Simulation summary

compound & space group & system & method & remark & result & experiment \\
\hline
Ga$_{3}$B$_{2}$As$_{5}$ & Imm2 & - & r²SCAN+rVV10 & - & calculated largest spacing between adjacent energy levels near the Fermi level 0.819 eV; calculated energy gap between occupied and unoccupied states 0.819 eV & - \\
Si$_{2}$CN$_{4}$ & Aea2 & rhodium dopant on a silicon site (Rh$_{\mathrm{Si}}$), dopant: Rh, 25% & r²SCAN+SOC & - & calculated largest spacing between adjacent energy levels near the Fermi level 2.585 eV; calculated energy gap between occupied and unoccupied states 0.327 eV & - \\
ErNiC$_{2}$ & Amm2 & (010) slab, 4.5 Å thick film & PBEsol+DMFT & - & largest paramagnetic-state d-shell local moment at long times 0.065 Bohr magnetons; max. d-shell μ$_{inst}$ 1.032 Bohr magnetons; mass enhancement m*/m 1.077 & - \\
Ni$_{6}$TiSiGe$_{3}$ & P$\bar{6}$m2 & - & DFT (r2SCAN) & - & formation energy from the elements -0.42 eV per atom & - \\
Cd3HgO4 & Pmn21 & (010) surface, 12.7 Å film & DFT (r2SCAN) & - & IP 5.92 eV & - \\
Pd2Ni & I4/mmm & (100) surface, 4.1 Å film & optB88-vdW & - & DOS within ~0.2 eV of E$_{F}$ 1.676 states/eV per atom; spin polarization near the Fermi level -68.98 %; maximum atom-resolved spin moment 1.035 Bohr magnetons & - \\
YCo$_{5}$ & P6/mmm & - & DFT (PBEsol) & - & DOS within ~0.4 eV of E$_{F}$ 1.458 states/eV per atom; spin polarization near the Fermi level -66.83 %; maximum atom-resolved spin moment 1.460 Bohr magnetons & ordered moment 1.72 μB (CaCu5 type, for Co, 3g site, neutron diffraction) \\
SbS$_{2}$ & C2/m & ultrathin sheet, 4-layer-thick film & DFT (LDA) & - & IP 4.86 eV & - \\
Ti$_{6}$Cu$_{4}$In$_{3}$Pb$_{3}$ & Amm2 & - & hybrid DFT (HSE06) & - & formation energy from the elements -0.05 eV per atom & - \\
Mn$_{2}$AlO$_{6}$ & - & (10$\bar{1}$0) surface slab, approximately 8 Å thick, indexed in the unit cell of the ordered structure & DFT (PBEsol) & - & unit-cell parameter a 4.180 Å; lattice constant b 4.695 Å; average nearest-neighbour interatomic distance 1.780 Å; thickness d from the bottommost to the topmost atom 7.047 Å & - \\
CV2 & P-3m1 & - & DFT (PBEsol) & - & DOS within ~0.4 eV of E$_{F}$ 0.629 states/eV per atom & - \\
MoGeO$_{2}$ & R$\bar{3}$m & (11$\bar{2}$0) slab, 8.4 Å thick film & PET-MAD-S 1.6 (machine-learned potential) & - & specific surface energy 1.05 J/m^2 & - \\
Ta3V3Rh2 & R32 & - & MACE-MPA-0 (machine-learned potential) & - & formation energy from the elements -0.31 eV per atom & - \\
Sc$_{6}$MgZnO$_{2}$ & Fm$\bar{3}$m & - & SevenNet-l3i5 (machine-learned potential) & - & formation energy from the elements -1.41 eV per atom & - \\
Sn$_{2}$S$_{3}$Te & P3m1 & selenium dopant on a sulfur site (Se$_{\mathrm{S}}$) (site 3 of 6), substituted fraction x = 1/18 & vdW-DF2 & - & DOS within ~0.4 eV of E$_{F}$ 0.248 states/eV per atom & - \\
Ga$_{7}$BAs$_{4}$Sb$_{4}$ & Amm2 & iron dopant on a gallium site (Fe$_{\mathrm{Ga}}$) (site 3 of 5), substituted fraction x = 1/14 & DFT (PBEsol) & - & substitutional energy 1.69 eV & - \\
BaCaLa$_{2}$Rh & P4/mmm & neutral interstitial oxygen (O$_{\mathrm{i}}$), simulation box of 30 atoms & DFT (r2SCAN) & - & DOS within ~0.4 eV of E$_{F}$ 0.934 states/eV per atom & - \\
zinc-blende beryllium telluride & - & iron dopant on a beryllium site (Fe$_{\mathrm{Be}}$), substituted fraction x = 1/16 & PBEsol+U & doubtful: the moment doesn't fit the electron count, so bands are partly filled on this k-mesh & net magnetic moment of the simulation cell (spin only) 3.841 Bohr magnetons; maximum atom-resolved spin moment 3.484 Bohr magnetons & - \\
Ti$_{4}$Mo$_{3}$ & C2/m & - & hybrid DFT (HSE06) & doubtful: it includes the strain energy of another functional's geometry & formation energy from the elements -0.07 eV per atom & - \\
L21 TiFe$_{2}$Ga & - & neutral vacant iron site (Va$_{\mathrm{Fe}}$), simulation box of 32 atoms & DFT (PBEsol) & doubtful & net magnetic moment of the simulation cell (spin only) 6.393 Bohr magnetons & - \\
cinnabar-type cadmium telluride & P3$_{1}$21 & lead dopant on a cadmium site (Pb$_{\mathrm{Cd}}$), substituted fraction x = 1/12 & optB88-vdW & doubtful: it includes the strain energy of another functional's geometry & substitutional energy 0.10 eV & - \\
Cd$_{3}$Hg$_{2}$ZnTe$_{6}$ & P1 & neutral interstitial fluorine (F$_{\mathrm{i}}$), pure-element reservoirs, 36-atom supercell & SevenNet-l3i5+D3(BJ) (machine-learned potential) & - & ΔE$_{f}$ -2.62 eV & - \\
Hf$_{2}$Pt$_{2}$Se$_{5}$Te$_{3}$ & Pm & antimony dopant on a selenium site (Sb$_{\mathrm{Se}}$) (site 3 of 5), substituted fraction x = 1/10 & r²SCAN-L & doubtful: it includes the strain energy of another functional's geometry & substitutional energy 1.84 eV & - \\
NbMo$_{2}$Se$_{6}$ & Cm & ultrathin sheet, 1L & r²SCAN+D3(BJ) & - & average nearest-neighbour interatomic distance 2.538 Å; thickness d from the bottommost to the topmost atom 3.342 Å; unit-cell parameter a 3.373 Å; lattice constant b 17.51 Å & - \\
Fr$_{2}$ScTlBr$_{6}$ & Fm$\bar{3}$m & - & RS-DDH & - & calculated largest spacing between adjacent energy levels near the Fermi level 5.093 eV; calculated energy gap between occupied and unoccupied states 5.093 eV & - \\
CaGaI$_{3}$ & C2/m & neutral vacant calcium site (Va$_{\mathrm{Ca}}$), simulation box of 30 atoms & PBE0 & - & calculated largest spacing between adjacent energy levels near the Fermi level 2.867 eV; calculated energy gap between occupied and unoccupied states 2.867 eV & - \\
Ti$_{2}$ZnAl & P4/mmm & (110) slab, 5.9 Å thick film & DFT (PBEsol) & - & DOS within ~0.2 eV of E$_{F}$ 1.350 states/eV per atom & - \\
Au$_{8}$Ag & I4/mmm & (110) slab, 12.2 Å thick film & DFT (PBEsol) & - & workfunction 5.14 eV & - \\
ZrTiTe$_{4}$ & P2/m & iron dopant on a titanium site (Fe$_{\mathrm{Ti}}$), substituted fraction x = 1/4 & hybrid DFT (HSE06) & doubtful: it includes the strain energy of another functional's geometry & substitutional energy 2.41 eV & - \\
Al$_{6}$AsP$_{5}$ & R3 & - & PET-MAD-S 1.6+D3(BJ) (machine-learned potential) & - & θ$_{D}$ from elastic constants 511.2 K & - \\
Y$_{2}$Hf$_{3}$Zn$_{2}$ & R3m & cadmium dopant on a zinc site (Cd$_{\mathrm{Zn}}$) (next to 4 Hf, 4 Y and 3 Zn), substituted fraction x = 1/8 & DFT (r2SCAN) & - & DOS within ~0.4 eV of E$_{F}$ 0.659 states/eV per atom & - \\
Au$_{5}$Zn$_{2}$Al$_{2}$ & C2/m & - & DFT (r2SCAN) & - & formation energy from the elements -0.26 eV per atom & - \\